hydroxylated monoclinic ZrO2(-111), with 4.5 bridging OH per nm², tetrakis(dimethylamido)hafnium adsorbed on a full inhibitor layer of bis(dimethylamino)dimethylsilane (bound by SiMe2(NMe2)2 + H* → SiC4H12N* + C2H7N; 2.3 per nm²), less one molecule per cell,, 1.33 nm² cell / transition-state theory on rev-vdW-DF2//r2SCAN+rVV10 (remark: not checked against measurements; with estimated vibrations) / Arrhenius E_des for intact molecular desorption at 250 °C: 1.37 eV / log10 of the rate constant for non-dissociative desorption in s⁻¹ at 150 °C: 8.8 / log10 of the rate constant for non-dissociative desorption in s⁻¹ at 250 °C: 11.9
HfZrO₄ (#7), Ga–H defect pair (Ga_Hf–Hᵢ), polar orthorhombic phase, Hf and Zr in alternate (001) planes, charge 0, C1 symmetry, atom: the defect's H, with 1 O, 1 Zr and 1 Hf as neighbours / r2SCAN meta-GGA / Einstein frequency along the stiffest axis (all other atoms fixed): 3364 cm^-1 / middle principal Einstein frequency of the atom with the rest of the lattice held fixed: 1080 cm^-1 / lowest vibrational wavenumber from the single-atom partial Hessian (all other atoms frozen): 611 cm^-1